When stannite-type ZnCu₂GeS₄ is calculated with r²SCANh, the calculated minimum direct band gap is 1.53 eV, the calculated fundamental gap including spin–orbit effects is 1.51 eV, the D_calc is 4.41 g/cm³ and the energy above the convex hull of competing phases is 5 meV/atom. Experiment gives it a band gap of 2.25 eV (stannite, 300 K, direct) and a density of 4.354 g/cm³ (stannite, 300 K, X-ray). We ran DFT-HSE06 on ZnCu₂SiTe₂S₂ (space group C2, #5) and found that its calculated minimum direct band gap is 1.78 eV and its calculated fundamental gap including spin–orbit effects is 1.67 eV. We ran r²SCAN+rVV10 on LiGeF₃ (space group R3m, #160) and found that its calculated minimum direct band gap is 5.33 eV. We ran HSE06+D3 on Li3N (space group P63/mmc) and found that its calculated minimum direct band gap is 3.40 eV, its D_calc is 1.91 g/cm³ and its energy above the convex hull of competing phases is -418 meV/atom. Experimentally, Li3N (phase not stated) has a density of 1.27 g/cm³ (hexagonal). We ran DFT-HSE06 on AgSbS (space group Pnma, #62) and found that its calculated minimum direct band gap is 0.86 eV. When Mo₂Ba₃O₇ (space group I4/mmm, #139) is calculated with DFT-HSE06, the calculated minimum direct band gap is 1.47 eV, the calculated fundamental gap including spin–orbit effects is 1.41 eV, the D_calc is 6.72 g/cm³ and the energy above the convex hull of competing phases is -17 meV/atom. When Ruddlesden-Popper Zn₂K₃F₇ is calculated with DFT-HSE06, the calculated minimum direct band gap is 7.98 eV. We ran DFT-HSE06 on Ba₃RhC₃N₃ (space group P6₃/m, #176) and found that its calculated minimum direct band gap is 1.55 eV. We ran DFT-HSE06 on GeSiS4 (space group I-4) and found that its calculated minimum direct band gap is 3.79 eV. When Zn₂LaPN₄ (space group I4̄2m, #121) is calculated with DFT-HSE06, the calculated minimum direct band gap is 3.68 eV. When Y₂Te₂Se (space group P3̄m1, #164) is calculated with HSE06+D3, the calculated minimum direct band gap is 1.92 eV, the calculated fundamental gap including spin–orbit effects is 0.84 eV, the D_calc is 5.59 g/cm³ and the energy above the convex hull of competing phases is 151 meV/atom. When MnSrPF (space group P4/nmm, #129) is calculated with DFT-HSE06, the calculated minimum direct band gap is 1.99 eV.